(0 0 1) Mg5In6Al surface in Immm, orthorhombic, thickness t = 20.4 Å
functional: DFT-r2SCAN
surface energy: 0.6 J m-2

TiSn3S7Te in P3m1, trigonal, Se substitutional on S (Se_S) (site 2 of 7), 1 in every 21 substituted
functional: r2SCAN+D3(BJ)
a-axis lattice constant: 3.654 Å
unit cell dimension c: 24.23 Å
average bond length at the dopant site (3 nearest neighbors): 2.672 Å
change in average atomic volume: 0.729 %

BaB6 in Pm-3m, cubic, neutral B vacancy defect (Vac_B), simulation box of 28 atoms
functional: DFT-PBEsol
average nearest-neighbor outward relaxation at the defect site: 0.083 Å
maximum displacement of a host atom from its unrelaxed position: 0.139 Å

(0 1 0) Au4Al surface in Cmmm, orthorhombic, thickness t = 4.9 Å
functional: PET-OMAD-S (machine-learned potential)
surface energy: 1.0 J m-2

Pb7S3SeTe3 in Cm, monoclinic, Li substitutional on Pb (Li_Pb) (site 4 of 7), 1 in every 21 substituted
functional: DFT-r2SCAN
substitution energy E_sub: -0.3 eV

RuCo2Ni2 in C2/m, (100) surface, 10.8 Å film
functional: AM05
near-Fermi-level density of states (DOS, window half-width ≈ 0.2 eV): 1.626 states/eV per atom
spin polarization near the Fermi level: -24.75 %
highest spin moment of any atom: 1.538 μB

Sc2In3Ga3N8 in Cm, monoclinic, neutral Ga vacancy defect (Vac_Ga) (site 3 of 3), 32 atoms per supercell, pure elements as reference
functional: r2SCAN+D3(BJ)-ATM
remark: doubtful: the cell, or its vacuum, may be too small for this result
energy of formation: 6.9 eV

Nb6WRh in I4/mmm
functional: r2SCAN+SOC
remark: doubtful: it includes the strain energy of another functional's geometry
E_f: -0.1 eV/atom

RbAgC2 in P4/mmm
functional: DFT-r2SCAN
E_f: 0.3 eV/atom

(1 0 0) Cu2MnSiS4 surface in I-42m, tetragonal, thickness t = 13.2 Å
functional: HISS
theoretical VBM–CBM gap: 1.2 eV

Sr4In2Ga in R-3m, rhombohedral
functional: DFT-PBEsol
elastic stiffness constant C33: 45.82 GPa
elastic stiffness constant C44: 13.73 GPa
Poisson's ratio (Voigt–Reuss–Hill average): 0.262
isotropic aggregate VP: 3.177 km/s
isotropic aggregate VS: 1.805 km/s
Debye temperature ΘD from the average sound velocity: 182.0 K

TaPt in Pmma, orthorhombic
functional: DFT-r2SCAN
E_f: -0.7 eV/atom

(1 0 0) Mg2CdZnO4 surface in I-42m, tetragonal, thickness t = 7.1 Å
functional: DFT-HSE06
theoretical lowest direct bandgap: 0.799 eV

HCrO2 in Cc, monoclinic, neutral O vacancy defect (Vac_O) (site 2 of 2), 32 atoms per supercell, pure elements as reference
functional: DFT-r2SCAN
energy of formation: 5.5 eV

Ca3Cu2Zn2Sb4 in P-3m1, trigonal, Cd substitutional on Zn (Cd_Zn), 1 in every 6 substituted
functional: DFT-r2SCAN
substitution energy E_sub: 0.1 eV

ScIn2N3 in Immm
functional: DFT-HSE06
remark: doubtful
E_f: -0.5 eV/atom

(0 0 1) CsAuSe3 surface in C2/c, monoclinic, thickness t = 14.1 Å
functional: DFT-HSE06
average nearest-neighbor distance: 2.629 Å
film thickness (nucleus to nucleus): 13.79 Å
shortest interatomic distance: 2.357 Å

InGa4As3Sb2 in R3m, rhombohedral
functional: SG4
near-Fermi-level density of states (DOS, window half-width ≈ 0.2 eV): 0.030 states/eV per atom

LiCa4B3N6 in Im-3m, cubic, Sb substitutional on Ca (Sb_Ca), 12.5% Sb-doped
functional: DD-RSH-CAM
remark: doubtful
theoretical widest gap in the density of states around EF: 2.943 eV
net spin magnetisation per cell: 0.500 μB
highest spin moment of any atom: 0.165 μB

(0 1 0) Pt3SSe3Te2 surface in Cm, monoclinic, thickness t = 3.9 Å
functional: DFT-PBEsol
theoretical VBM–CBM gap: 0.3 eV

LaB7C in P-6m2
functional: DFT-r2SCAN
near-Fermi-level density of states (DOS, window half-width ≈ 0.4 eV): 0.360 states/eV per atom

(0 1 0) MgZn2Te3 surface in Cc, monoclinic, thickness t = 19.8 Å
functional: HSE12s
conduction band minimum below the vacuum level: 3.1 eV

(11-20) Pt2AuZn7 surface in P3m1, trigonal, thickness t = 8.5 Å
functional: vdW-DF3-opt1
near-Fermi-level density of states (DOS, window half-width ≈ 0.2 eV): 0.343 states/eV per atom

Pb3GeO8 in P2, monoclinic
functional: DFT-r2SCAN
mean Pb–neighbor distance (6 nearest neighbors): 2.181 Å
mean Ge–neighbor distance (6 nearest neighbors): 1.931 Å

(1 0 1) V5Mo4Rh surface in P4/mmm, tetragonal, thickness t = 8.9 Å
functional: DFT-PBEsol
near-Fermi-level density of states (DOS, window half-width ≈ 0.2 eV): 1.025 states/eV per atom

MoReS4 in Pm
functional: rVV10
bulk modulus K: 55 GPa

Fr2HCl in R-3m, rhombohedral
functional: DFT-HSE06
V/N: 41 Å³/atom

Cu3NiO4 in Fmmm, orthorhombic
functional: MACE-MPA-0 (machine-learned potential)
bulk modulus K: 130 GPa

TiIr2Ga in P4/mmm, tetragonal, Hf substitutional on Ti (Hf_Ti), 1 in every 8 substituted
functional: v2-sregTM
near-Fermi-level density of states (DOS, window half-width ≈ 0.4 eV): 0.454 states/eV per atom

Cu2TlAlSe4 in I-4, tetragonal, Zn substitutional on Al (Zn_Al), 1 in every 4 substituted
functional: DFT-r2SCAN
theoretical ε(lowest unoccupied) − ε(highest occupied): 0.000 eV

(11-20) PtCu4Ga surface in P-3m1, trigonal, thickness t = 6.2 Å
functional: MACE-MPA-0 (machine-learned potential)
surface energy: 1.1 J m-2

FeCo6Ni2, (001) slab, slab thickness of about 10 Å, surface indexed in the ordered cell
functional: DFT (LDA)
net magnetic moment μ: 1.5 μB per atom